| compound | system | theory | remark | mean static electronic polarizability [Å³] |
|---|---|---|---|---|
| gaseous GeMeF | name: fluoro(methyl)germanium | ωB97M-V without VV10//ωB97X-D3(BJ) | not checked against measurements | 6.90 |
| gaseous GeCl3(SMe) | name: trichloro(methanethiolato)germane | ωB97M-V without VV10//ωB97X-D3(BJ) | not checked against measurements | 15.6 |
| gaseous Zr(OiPr) | name: isopropoxozirconium | ωB97M-V without VV10//ωB97X-D3(BJ) | not checked against measurements | 23.7 |
| gaseous RuOBr | name: bromooxoruthenium | ωB97M-V without VV10//ωB97X-D3(BJ) | not checked against measurements; a ground state's spin is unsure | 9.53 |
| gaseous V(SH)3 | name: tris(sulfanyl)vanadium | ωB97M-V without VV10//ωB97X-D3(BJ) | not checked against measurements | 15.9 |
| gaseous Se(NH2) | name: amidoselenium | ωB97M-V without VV10//ωB97X-D3(BJ) | not checked against measurements | 5.89 |
| gaseous ReH4 | name: rhenium tetrahydride | ωB97M-V without VV10//ωB97X-D3(BJ) | not checked against measurements | 6.96 |
| gaseous RuMe | name: methylruthenium | ωB97M-V without VV10//ωB97X-D3(BJ) | not checked against measurements | 9.22 |
| gaseous AsH2(OEt) | name: ethoxyarsine | ωB97M-V without VV10//ωB97X-D3(BJ) | not checked against measurements | 9.41 |
| gaseous InCl2(NSi2H6) | name: dichloro(disilylamido)indium | ωB97M-V without VV10//ωB97X-D3(BJ) | not checked against measurements | 18.0 |
| gaseous SiH(OEt)2 | name: diethoxohydridosilicon | ωB97M-V without VV10//ωB97X-D3(BJ) | not checked against measurements | 13.6 |
| gaseous InMe(acac) | name: (acetylacetonato)(methyl)indium | ωB97M-V without VV10//ωB97X-D3(BJ) | not checked against measurements | 19.4 |
| gaseous GaHBr2 | name: dibromohydridogallium | ωB97M-V without VV10//ωB97X-D3(BJ) | not checked against measurements | 10.8 |
| gaseous IrF2 | name: iridium difluoride | ωB97M-V without VV10//ωB97X-D3(BJ) | not checked against measurements | 4.98 |
| gaseous SiMe(NH2) | name: amido(methyl)silicon | ωB97M-V without VV10//ωB97X-D3(BJ) | not checked against measurements | 8.50 |
| gaseous AsO2Cl | name: chlorodioxoarsenic | ωB97M-V without VV10//ωB97X-D3(BJ) | not checked against measurements | 7.22 |
| gaseous Ir(OMe)2 | name: dimethoxoiridium | ωB97M-V without VV10//ωB97X-D3(BJ) | not checked against measurements; a ground state's spin is unsure | 12.1 |
| gaseous MnMe(CO)3 | name: tricarbonyl(methyl)manganese | ωB97M-V without VV10//ωB97X-D3(BJ) | not checked against measurements; a ground state's spin is unsure | 13.4 |
| gaseous InH2(OEt) | name: ethoxodihydridoindium | ωB97M-V without VV10//ωB97X-D3(BJ) | not checked against measurements | 10.0 |
| gaseous YCl3(OMe2) | name: trichloro(dimethyl ether)yttrium | ωB97M-V without VV10//ωB97X-D3(BJ) | not checked against measurements | 16.3 |
| gaseous SiH2(SMe) | name: dihydrido(methanethiolato)silicon | ωB97M-V without VV10//ωB97X-D3(BJ) | not checked against measurements | 10.2 |
| gaseous BCl3(PMe3) | name: trichloro(trimethylphosphine)boron | ωB97M-V without VV10//ωB97X-D3(BJ) | not checked against measurements | 17.6 |
| gaseous Ti(vinyl)(OMe)3 | name: trimethoxo(vinyl)titanium | ωB97M-V without VV10//ωB97X-D3(BJ) | not checked against measurements | 17.9 |
| gaseous SnF2(OH) | name: difluoro(hydroxo)tin | ωB97M-V without VV10//ωB97X-D3(BJ) | not checked against measurements | 6.41 |
| gaseous SiCl3(OAc) | name: (acetato)trichlorosilane | ωB97M-V without VV10//ωB97X-D3(BJ) | not checked against measurements | 13.7 |
| gaseous WOS | name: oxosulfidotungsten | ωB97M-V without VV10//ωB97X-D3(BJ) | not checked against measurements; a ground state's spin is unsure; spin-contaminated | 11.4 |
| gaseous RhFCl | name: chlorofluororhodium | ωB97M-V without VV10//ωB97X-D3(BJ) | not checked against measurements | 7.00 |
| gaseous AlEtCl | name: chloro(ethyl)aluminium | ωB97M-V without VV10//ωB97X-D3(BJ) | not checked against measurements | 11.5 |
| gaseous Co(EtCp) | name: (ethylcyclopentadienyl)cobalt | ωB97M-V without VV10//ωB97X-D3(BJ) | not checked against measurements | 15.3 |
| gaseous TaCl4(NEt2) | name: tetrachloro(diethylamido)tantalum | ωB97M-V without VV10//ωB97X-D3(BJ) | not checked against measurements | 23.7 |
| gaseous InCl(OtBu) | name: (tert-butoxo)chloroindium | ωB97M-V without VV10//ωB97X-D3(BJ) | not checked against measurements | 17.1 |
| gaseous AsOF3 | name: trifluorooxoarsenic | ωB97M-V without VV10//ωB97X-D3(BJ) | not checked against measurements | 4.82 |